Q: What does LDA give for the (001) surface of ScAlO3 (scandium aluminum oxide) [C2/m] (6.4 Å film) (remark: doubtful: it includes the strain energy of another functional's geometry)?
A: The surface energy is 1.18 J/m².

Q: What does CHGNet 0.3.0 (machine-learned potential) give for the intermetallic RhPt(11-20) surface [R-3m] (6.8 Å film)?
A: The surface energy is 1.55 J/m².

Task: estimate the LDA result for the (10-10) surface of YAgPb [P-62m] (19.6 Å film) (remark: doubtful: it includes the strain energy of another functional's geometry).
Answer: surface energy 1.39 J/m²

Task: estimate the PET-MAD-S 1.6 (machine-learned potential) result for the (10-11) surface of PtTe [R-3m] (13.5 Å film).
Answer: surface energy 0.80 J/m²

Q: What does PBEsol give for the rock-salt MgS(110) surface [Fm-3m] (9.2 Å film)?
A: The surface energy is 1.06 J/m².

Task: estimate the PET-OMAD-S (machine-learned potential) result for the intermetallic TiCuAl2(100) surface [Pmn21] (8.2 Å film).
Answer: surface energy 1.74 J/m²

Q: What does SevenNet-l3i5 (machine-learned potential) give for the rock-salt RbF(001) surface [Fm-3m] (17.2 Å film)?
A: The surface energy is 0.16 J/m².

Q: What does PBEsol give for the baddeleyite TiO2(001) surface (4.9 Å film)?
A: The surface energy is 0.82 J/m².
In the lab, TiO2 (rutile, P42/mnm) shows a mean surface energy of 2.2 J/m² (calorimetry).

Q: What does PBEsol give for the MnP-type PtSi(010) surface (7.2 Å film)?
A: The surface energy is 1.72 J/m².

Q: What does PET-OMAD-S (machine-learned potential) give for the ordered CdS0.5Te0.5(11-20) surface [P3m1] (8.7 Å film)?
A: The surface energy is 0.20 J/m².

Task: estimate the PBE result for the ordered Mg0.5Cd0.25Zn0.25O(11-20) surface [P3m1] (8.4 Å film).
Answer: surface energy 0.92 J/m²

Task: estimate the LDA result for the (001) surface of Mg2ZnO3 (magnesium zinc oxide) [Immm] (13.6 Å film) (remark: doubtful: it includes the strain energy of another functional's geometry).
Answer: surface energy 2.34 J/m²

Task: estimate the PBE result for the zinc-blende InBi(110) surface (14.5 Å film).
Answer: surface energy 0.26 J/m²

Q: What does PBE give for the intermetallic TaW(100) surface [Cmmm] (6.4 Å film) (remark: doubtful: it includes the strain energy of another functional's geometry)?
A: The surface energy is 3.66 J/m².

Q: What does PET-OMAD-S (machine-learned potential) give for the (100) surface of Pt2Si [I4/mmm] (7.9 Å film) (remark: doubtful)?
A: The surface energy is 1.63 J/m².

Task: estimate the PBE+D3(BJ) result for the (11-20) surface of MgCdSe2 [R3m] (6.5 Å film) (remark: doubtful: it includes the strain energy of another functional's geometry).
Answer: surface energy 0.62 J/m²

Task: estimate the PET-OMAD-S (machine-learned potential) result for the intermetallic HfNb2(11-20) surface [P-3m1] (7.1 Å film).
Answer: surface energy 1.84 J/m²

Task: estimate the PET-OMAD-S (machine-learned potential) result for the (010) surface of TiW7 [Cmmm] (4.5 Å film).
Answer: surface energy 3.14 J/m²

Task: estimate the PET-OMat-S (machine-learned potential) result for the SnPbSSe(11-20) surface [P3m1] (6.1 Å film).
Answer: surface energy 0.32 J/m²

Q: What does PBEsol give for the (100) surface of TiVSi2 [Immm] (6.8 Å film)?
A: The surface energy is 2.06 J/m².

Q: What does SevenNet-0 (machine-learned potential) give for the (100) surface of Mg2SnSiN4 [I-4] (7.1 Å film)?
A: The surface energy is 2.50 J/m².

Q: What does PET-OMAD-S (machine-learned potential) give for the AlB2-type CaGa2(11-20) surface (4.3 Å film)?
A: The surface energy is 0.92 J/m².

Task: estimate the PET-MAD-S 1.6 (machine-learned potential) result for the ordered TaAs0.5P0.5(010) surface [Imm2] (6.8 Å film).
Answer: surface energy 2.63 J/m²

Task: estimate the r2SCAN result for the (001) surface of rock-salt ZrN [Fm-3m] (15.9 Å film).
Answer: surface energy 1.56 J/m²